Computed values

When the etch step *RhF3 + *F → RhF4(g) (the Rh is an adatom, and takes F from the terrace) on Rh(111) with 9.1×10¹⁴ cm⁻² F adsorbed on the terrace (0.99 nm² cell) is calculated with RPBE//r2SCAN+rVV10 (remark: not checked against measurements; its electronic state is in doubt; r2SCAN+rVV10's magnetism here may be an artefact; the open-shell product is less sure), the energy of reaction with the products at infinite separation is 0.03 eV, the desorption energy of the gaseous reaction product is 0.52 eV and the desorption energy of the gas-phase product from its most stable adsorbed configuration found is 0.46 eV.